| Crystal | Space group | Functional | Result |
|---|---|---|---|
| Cu3Au4Al2 | C2/m | r2SCAN meta-GGA | density of states at the Fermi energy including spin-orbit interaction 0.28 per eV per atom |
| C2FeLi6NiO14P2 | Pm | r²SCAN+U | effective mass of holes in the a direction 2.9 m0 |